Simulation summary

[HSE06] monoclinic MnSb4Se7 [C2/m, No. 12], S dopant on a Se site (next to 1 Mn and 3 Sb), sublattice concentration 1/21 (remark: not the ground state): net spin moment of the cell = 15 μB, largest spin moment on one atom = 4.486 μB
[PBEsol] tetragonal ordered In0.5Al0.5Se [I4/mcm, No. 140] (remark: without LO-TO splitting): highest zone-center phonon frequency = 424 cm-1
[HSE06] reidite (ZrSiO4), H dopant on an O site, sublattice concentration 1/16: lattice constant a = 4.752 Å, lattice constant c = 10.46 Å, mean distance from the doped site to its nearest neighbour = 1.509 Å, change in volume per atom = 0.682 %
[PBEsol] monoclinic Au2HgSiSTeSe2 [Cm, No. 8]: transverse speed of sound in a polycrystal = 1.071 km/s, elastic Debye temperature = 123.6 K
[HSE06] BaCaAu2As2 [P-3m1], (11-20) surface, 8.9 Å film: computed band gap = 0.26 eV
[SCAN+rVV10] tetragonal RbKNaReO4 [I-4, No. 82]: mean electron effective mass = 1.79 m_e
[HSE06] Mg4Pt2GaSi [P-6m2], (11-20) surface, 4.3 Å film (remark: doubtful): density of states within about 0.2 eV of the Fermi level = 0.531 states/eV per atom
[r2SCAN+SOC] WGe2 [Fmmm]: density of states within about 0.4 eV of the Fermi level = 0.232 states/eV per atom
[HSE06] tetragonal NbPd5Al [P4/mmm, No. 123], Zn dopant on a Pd site (11-fold site), sublattice concentration 1/20: substitution energy = 1.97 eV
[r2SCAN+D3(BJ)] monoclinic ordered W0.75Mo0.25S0.25Se1.75 [Cm, No. 8], neutral W-site vacancy (next to 6 Se), 24-atom supercell, referenced to the pure elements: formation energy = 4.83 eV
[r²SCAN] CdGa4P4S [Cm]: mean electron effective mass = 0.16 m_e
[PBEsol] triclinic In2AlPAs2 [P1, No. 1], neutral As self-interstitial, 24-atom supercell, referenced to the pure elements: formation energy = 2.77 eV
[r²SCAN] cubic MgScPtAu [F-43m, No. 216], (110) face, 9.2 Å slab: mean distance to the nearest neighbour = 2.739 Å, distance between the film's outermost nuclei = 7.062 Å, shortest distance between two atoms = 2.654 Å
[HSE06] orthorhombic Ba2CuO3 [Immm, No. 71], Ce dopant on a Ba site, sublattice concentration 1/10 (remark: doubtful: it includes the strain energy of another functional's geometry): substitution energy = -3.35 eV
[PET-OMat-S (machine-learned potential)] rhombohedral BaBiO3 [R-3, No. 148], Ta dopant on a Ba site, sublattice concentration 1/8: substitution energy = -1.80 eV
[HSEsol] HfVS2Se2 [Cm], sheet, 1 layer: density of states within about 0.2 eV of the Fermi level = 0.142 states/eV per atom, spin polarisation near the Fermi level = 41.17 %, largest spin moment on one atom = 1.438 μB
[PBEsol+SOC] triclinic BaH2SiP4O14 [P-1, No. 2], N dopant on an O site (site 5 of 7), 3.57% N doping: net spin moment of the cell = 1 μB, largest spin moment on one atom = 0.555 μB, largest orbital moment on one atom, in size = 0.000 μB
[r²SCAN] tetragonal La8IrPt5 [I-4, No. 82]: density of states within about 0.4 eV of the Fermi level = 0.849 states/eV per atom
[CHGNet 0.3.0 (machine-learned potential)] triclinic ordered KCu2NbTe0.5Se3.5 [P1, No. 1], near configuration: interaction energy of the pair (negative for attraction) = -0.001 eV
[LDA] cubic MnFe2Ga [Fm-3m, No. 225], (110) face, 7.9 Å slab (remark: not the ground state): net magnetic moment = 0.88 μB/atom
[r²SCAN] orthorhombic Ca2SnTe3 [Immm, No. 71], (100) face, 8.9 Å slab: ionization energy = 4.05 eV
[rev-vdW-DF2] orthorhombic Li2H6SO3 [Amm2, No. 38]: mean electron effective mass = 0.44 m_e
[r2SCAN+rVV10] trigonal Mo2VSnS8 [P3m1, No. 156], In dopant on a Mo site (site 1 of 2), sublattice concentration 1/6: density of states within about 0.4 eV of the Fermi level = 0.246 states/eV per atom, spin polarisation near the Fermi level = 6.61 %, largest spin moment on one atom = 1.104 μB
[MACE-MPA-0 (machine-learned potential)] triclinic Ga5AlP5As [P1, No. 1], Si dopant on a P site (site 5 of 5), sublattice concentration 1/10: substitution energy = 0.84 eV